Al3Zr (space group Pm-3m), aluminum antisite on the zirconium site by r2SCAN + defect scattering theory (remark: not checked against measurements) → residual resistivity per atomic percent in the dilute limit 13.4 μΩ cm per at.%
otherwise H-covered Si(001)-2×1, with its top layer of Ge, band of the twist of BH2 bonded to two Ge (mixed with the wag of H bonded to B and Ge; one mode per cell) at the reacting site after the step B2H6(g) → BH3* + BH3(g) (at the two atoms of one dimer (bare Ge and bare Ge)), 2.4 nm² cell by GGA-PBEsol (remark: not checked against measurements; the product may have lower forms; rough, from few k-points) → integrated IR absorption intensity per cell, summed over both in-plane polarisations 1.2 km/mol